Within HSE06, a molybdenum dopant on a germanium site (MoGe) in rutile GeO2 (charge +1, spin 1/2, about D2h symmetry, nucleus: Ge with 6 O at 1.87 to 1.94 Å, 3.47 Å from the atom with the most spin, mean of 4 alike) is found to have a ⁷³Ge NQCC (eQV_zz/h) of 18.6 MHz, a η of 0.76, a Voronoi spin population of the atom of 0.005 electrons, a s-projected spin magnetization within the atom's PAW sphere of 0.002 electrons, an atomic p spin population ρ_p (PAW sphere) of 0.003 electrons and a N_d↑ − N_d↓ in the atom's PAW sphere of 0.001 electrons.